Calculated properties

compound; symmetry; method; result
monoclinic Zr3Zn4Sn2; C2/m; r²SCAN; "mean Bader charge on zirconium atoms 1.27 e; mean Bader charge on zinc atoms -0.45 e; mean Bader charge on tin atoms -1.01 e"
triclinic C18H10O4; P-1; r2SCAN+rVV10; "mean Bader charge on carbon atoms 0.21 e; mean Bader charge on hydrogen atoms 0.09 e; mean Bader charge on oxygen atoms -1.18 e"
triclinic C18H20Cl6N2O2Pt; P-1; r2SCAN+rVV10; "mean Bader charge on nitrogen atoms -1.38 e; mean Bader charge on hydrogen atoms 0.26 e; mean Bader charge on platinum atoms 1.09 e; mean Bader charge on carbon atoms 0.09 e; mean Bader charge on oxygen atoms -1.21 e; mean Bader charge on chlorine atoms -0.46 e"
monoclinic C6H8N2O4; P2_1/c; r2SCAN+rVV10; "mean Bader charge on carbon atoms 0.09 e; mean Bader charge on hydrogen atoms 0.09 e; mean Bader charge on oxygen atoms -0.50 e; mean Bader charge on nitrogen atoms 0.37 e"